Q: What does DFT-r2SCAN give for an O atom (bonded to 4 In; to 3 In without the defect; 3.70 Å from the defect) at an O vacancy holding one H (charge -1; as H on metal; the missing O was bonded to 1 In, 1 Ga and 2 Zn; nearest metals Zn at 1.8 Å, In at 2.0 Å, Ga at 2.2 Å, Zn at 2.3 Å and In at 3.4 Å) in a-InGaZnO<sub>4</sub> (cooling rate 270 K/ps) (remark: such values missed their lab check; a learned potential made the glass; it may ionize in a larger cell; metals trap two of the electrons, and in HSE06 such forms are almost never as stable as charge +1; includes a lasting rearrangement of the glass)?
A: The quadrupole coupling C_Q of ¹⁷O is 4.16 MHz and the field-gradient asymmetry η is 0.66.